Calculated properties

Within DFT (r2SCAN), Sr2PdPtN2 in Pmmm, no. 47 is found to have a mean interband ε2 from 800 to 2500 nm of 8.6.

Ti2Ni2Cu2InGa in P-4m2, no. 115 was studied in DFT (r2SCAN), where its mean interband ε2 from 800 to 2500 nm equals 32.

Within DFT (r2SCAN), PtGe2 in P-1 is found to have a mean interband ε2 from 800 to 2500 nm of 30.

Within DFT (r2SCAN), Sc4MgAl3 in P4/mmm, no. 123 is found to have a mean interband ε2 from 800 to 2500 nm of 19.

TbSb2 in Cmce, no. 64 was studied in r2SCAN+rVV10, where its mean interband ε2 from 800 to 2500 nm equals 24.

Within DFT (r2SCAN), Ti4IrPd in P4/mmm, no. 123 is found to have a mean interband ε2 from 800 to 2500 nm of 41.

Ag3GeTe4 in I-42m was studied in r2SCAN+rVV10, where its mean interband ε2 from 800 to 2500 nm equals 7.7.

RhPtSb4 in P21/c, no. 14 was studied in DFT (r2SCAN), where its mean interband ε2 from 800 to 2500 nm equals 18.

Within DFT (r2SCAN), ScIrPtGa in Pmmm, no. 47 is found to have a mean interband ε2 from 800 to 2500 nm of 20.

Ba3Ga2Si3 in Cmcm, no. 63 was studied in DFT (r2SCAN), where its mean interband ε2 from 800 to 2500 nm equals 21.

Within DFT (r2SCAN), Rh3SnB in R-3m, no. 166 is found to have a mean interband ε2 from 800 to 2500 nm of 37.

Within DFT (r2SCAN), Y3Ga4Al2 in C2/m, no. 12 is found to have a mean interband ε2 from 800 to 2500 nm of 13.

Y8P3NS3 in R-3m, no. 166 was studied in DFT (r2SCAN), where its mean interband ε2 from 800 to 2500 nm equals 16.

Ir2Al5 in Cccm, no. 66 was studied in DFT (r2SCAN), where its mean interband ε2 from 800 to 2500 nm equals 21.

Within DFT (r2SCAN), Au8In2Ge in Immm, no. 71 is found to have a mean interband ε2 from 800 to 2500 nm of 63.

Nb2Ru3Zn in Cmmm, no. 65 was studied in DFT (r2SCAN), where its mean interband ε2 from 800 to 2500 nm equals 29.